Computed values

RPBE on r2SCAN geometries predicts that Cr migration by the interstitial mechanism in TaN [P-62m] (remark: not checked against measurements; a lower path may be missing) has a migration barrier (along [001]) of 1.23 eV and a migration barrier (in all three dimensions) of 1.35 eV. PBEsol on r2SCAN geometries predicts that potassium diffusing by the vacancy mechanism in ScAl [Pm-3m] (on Al's site, paired with a vacancy of Al) (remark: not checked against measurements; the whole cell distorts, so it may depend on the cell's size; activation energies built on it missed their lab check) has a migration barrier (in all three dimensions) of 2.68 eV and a top of the highest hop in which the guest moves (above the lowest guest-vacancy pair) of 2.68 eV. optB86b-vdW on r2SCAN geometries gives silicon diffusing by the vacancy mechanism in Al [Fm-3m] (on Al's site, paired with a vacancy of Al) (remark: not checked against measurements) a migration barrier (in all three dimensions) of 0.51 eV, a top of the highest hop in which the guest moves (above the lowest guest-vacancy pair) of 0.50 eV and a solute-vacancy binding energy (positive if they attract) of 0.07 eV. r²SCAN predicts that Ni migration by the interstitial mechanism in bixbyite In2O3 [Ia-3] (path: the lowest for long-range travel, charge +2) (remark: not checked against measurements) has a migration barrier of 1.23 eV and a migration volume (positive if pressure raises the barrier) of 6.8 Å³. r²SCAN predicts that potassium diffusing by the vacancy mechanism in RhAl [Pm-3m] (on Al's site, paired with a vacancy of Al) (remark: not checked against measurements; an upper bound; activation energies built on it missed their lab check) has a migration barrier (in all three dimensions) of 2.02 eV and a top of the highest hop in which the guest moves (above the lowest guest-vacancy pair) of 0.55 eV. r²SCAN gives Ir_i diffusion in ZrN [Fm-3m] (remark: not checked against measurements) a migration barrier (in all three dimensions) of 1.20 eV, a solution energy at the highest saddle (against bulk Ir) of 9.60 eV, an energy of the true interstitial above the lowest form, where it takes a host atom's site of 0.83 eV and a migration barrier as a true interstitial, never resting on a host atom's site of 0.37 eV. r²SCAN gives diffusion of the pair of substitutional Cu and a vacancy on Ni sites along the (011) twin boundary in MnP-type NiSi (remark: not checked against measurements) a migration barrier (along [100]) of 2.25 eV, a migration barrier (along [01-1]) of 2.25 eV, a migration barrier in the easiest direction minus the bulk's of -0.25 eV and a migration barrier in the easiest direction minus the bulk's, plus the segregation energy of -0.75 eV. optB86b-vdW on r2SCAN geometries gives Mn migration by the vacancy mechanism in Ti3SiC2 [P63/mmc] (on Si's site, paired with a vacancy of Si) (remark: not checked against measurements; activation energies built on it missed their lab check) a migration barrier (within the (001) plane) of 0.79 eV and a top of the highest hop in which the guest moves (above the lowest guest-vacancy pair) of 0.55 eV. r²SCAN gives Ga_i diffusion in WSi2 [I4/mmm] (remark: not checked against measurements; a lower, disordered structure isn't counted) a migration barrier (within the (001) plane) of 0.48 eV and a migration barrier (in all three dimensions) of 2.96 eV. RPBE on r2SCAN geometries predicts that vacancy-assisted diffusion of substitutional iridium on titanium sites in Ti2CN [I41/amd] (an ordered alloy) (remark: not checked against measurements; activation energies built on it missed their lab check) has a migration barrier (in all three dimensions) of 3.77 eV and a top of the highest hop in which the guest moves (above the lowest guest-vacancy pair) of 2.74 eV. RPBE on r2SCAN geometries gives Ga_i diffusion in NiSi2 [Fm-3m] (remark: not checked against measurements) a migration barrier (in all three dimensions) of 1.35 eV and a solution energy at the highest saddle (against bulk Ga) of 4.81 eV. optB86b-vdW on r2SCAN geometries predicts that Os_i diffusion in Ta2C [P-3m1] (remark: not checked against measurements; a lower, disordered structure isn't counted) has a migration barrier (within the (001) plane) of 2.52 eV, a migration barrier (in all three dimensions) of 2.87 eV and a solution energy at the highest saddle (against bulk Os) of 9.47 eV.